Computed values

Q: What does transition-state theory on HSE06-D3(BJ)//r²SCAN+rVV10 give for the reaction O-[C2H6ClSi]* + Ru(EtCp)2 → O-Ru(EtCp)* + [C2H6ClSi]EtCp (Ru(EtCp)2 = bis(ethylcyclopentadienyl)ruthenium) at a full inhibitor layer of dichlorodimethylsilane (bound by SiMe2Cl2 + H* → SiC2H6Cl* + HCl; 2.8 per nm²), less one molecule per cell, on amorphous SiO2 with 4.1 OH per nm² (1.45 nm² cell, gas at 10 Pa) (remark: not checked against measurements; from a constrained structure, not a true saddle; one patch of a glass that a learned potential made; the slab has a lower form; with estimated vibrations)?
A: The log10 of the net rate per site in s⁻¹ at 150 °C, for this reaction in the absence of competing ones is -35.5, the log10 of the net rate per site in s⁻¹ at 250 °C, for this reaction in the absence of competing ones is -28.1 and the log10 of the net rate per site in s⁻¹ at 350 °C, for this reaction in the absence of competing ones is -23.1.

Q: What does transition-state theory on r²SCAN+rVV10 give for the reaction [C5H4N]* + Ru(tmm)(CO)3 → [C5H4N]Ru(tmm)(CO)2* + CO (Ru(tmm)(CO)3 = tricarbonyl(trimethylenemethane)ruthenium) at a full inhibitor layer of pyridine (bound by pyridine → C5H4N* + ½ H2; 4.5 per nm²) on pristine (100) surface of TiN (1.78 nm² cell, gas at 10 Pa) (remark: not checked against measurements; from a constrained structure, not a true saddle; its electronic state is in doubt; the final products' energy is unknown; with estimated vibrations)?
A: The log10 of the net rate per site in s⁻¹ at 150 °C, for this reaction in the absence of competing ones is -77.4, the log10 of the net rate per site in s⁻¹ at 250 °C, for this reaction in the absence of competing ones is -63.1 and the log10 of the net rate per site in s⁻¹ at 350 °C, for this reaction in the absence of competing ones is -53.3.